First-principles data

1. a-In–Ga–Zn–O with cation ratio In:Ga:Zn = 5:1:6, O atom (neighbours Zn at 2.00 Å (which has 5 O), Zn at 2.00 Å (4 O), Zn at 2.07 Å (4 O), In at 2.12 Å (3 O); 4.07 Å from the defect) at an O vacancy holding one H (charge 0; as H on metal; the missing O was bonded to 2 In and 2 Zn; nearest metals Zn at 1.9 Å, Zn at 2.1 Å, In at 2.1 Å, In at 2.3 Å and In at 3.7 Å): r²SCAN (remark: not checked against measurements; a learned potential made the glass; this form is never the stable one in HSE06) ¹⁷O isotropic hfcc -18.5 MHz, smallest-magnitude ¹⁷O A-tensor principal component -5.1 MHz, intermediate-magnitude principal value of the ¹⁷O hyperfine tensor -5.2 MHz, principal value of A(¹⁷O) with the largest magnitude -45.1 MHz
2. amorphous SiO2 with 4.1 OH/nm², reaction O-H* + Hf(NEtMe)4 → O-Hf(NEtMe)3* + HNEtMe (Hf(NEtMe)4 = tetrakis(ethylmethylamido)hafnium) at a full inhibitor layer of acetic acid (bound by AcOH + OH* → C2H3O2* + H2O; 3.4 per nm²), 1.45 nm² cell: r2SCAN+rVV10 (remark: not checked against measurements; from a constrained structure, not a true saddle; one patch of a glass that a learned potential made; the slab has a lower form) apparent activation energy relative to the separated reactants -0.48 eV, ΔE‡ (from the adsorbed state) 0.53 eV
3. TiN(111) slab capped by a complete layer of NH in place of the next N plane, surface N atom (bonded to 3 Ti, and to Si of the adsorbate; 0.1 Å above the adsorbate-free surface's top heavy atom) beside the adsorbed product of the step N-H* + SiMe3(NMe2) → N-SiMe3* + HNMe2, coverage 1.08 per nm²: PBEsol ΔSCF on r2SCAN+rVV10 geometries (remark: its lab check passed, but had no case like this; an idealized termination; the product may have lower forms) N 1s core-level binding energy relative to EF (calibrated against one experimental peak) 396.56 eV, ΔEB(N 1s) relative to the substrate line -0.87 eV
4. H monomer on Cu(110): transition-state theory on RPBE with r2SCAN+rVV10's prefactor (remark: the same calculation in r2SCAN+rVV10 missed its lab check on barriers; only a scale, as the barrier is under 3 kT) jump rate per path along the easiest diffusion direction at 400 °C 1.6e+12 s⁻¹